Computed values

When gaseous CoH(CO)2 (name: dicarbonylhydridocobalt) is calculated with ωB97M-V//ωB97X-D3(BJ) (remark: spin-contaminated), the H 1s AO contribution to the ionized MO (vertical ionization) is 32 %, the Co 3d AO contribution to the ionized MO (vertical ionization) is 28 %, the Co 4s AO contribution to the ionized MO (vertical ionization) is 15 %, the C 2p AO contribution to the ionized MO (vertical ionization) is 9 %, the C 2s AO contribution to the ionized MO (vertical ionization) is 7 % and the O 2p AO contribution to the ionized MO (vertical ionization) is 4 %.
When gaseous Zr(O)H2 (name: dihydridooxozirconium) is calculated with ωB97M-V//ωB97X-D3(BJ), the H 1s AO contribution to the ionized MO (vertical ionization) is 66 %, the Zr 4d AO contribution to the ionized MO (vertical ionization) is 21 %, the O 2p AO contribution to the ionized MO (vertical ionization) is 9 % and the root-mean-square orbital radius r_rms of the electron removed by vertical ionization is 1.8 Å.
When gaseous ScHCl2 (name: dichlorohydridoscandium) is calculated with ωB97M-V//ωB97X-D3(BJ), the H 1s AO contribution to the ionized MO (vertical ionization) is 65 %, the Sc 3d AO contribution to the ionized MO (vertical ionization) is 13 %, the Sc 4s AO contribution to the ionized MO (vertical ionization) is 9 %, the Cl 3p AO contribution to the ionized MO (vertical ionization) is 7 %, the weight of the vertical-ionisation hole orbital outside the span of the occupied free-atom shells is 6 % and the root-mean-square orbital radius r_rms of the electron removed by vertical ionization is 1.3 Å.
We ran ωB97M-V//ωB97X-D3(BJ) on gaseous AlH3(NCMe) (name: (acetonitrile)trihydridoaluminium) and found that its H 1s AO contribution to the ionized MO (vertical ionization) is 69 %, its Al 3p AO contribution to the ionized MO (vertical ionization) is 25 % and its root-mean-square orbital radius r_rms of the electron removed by vertical ionization is 1.8 Å.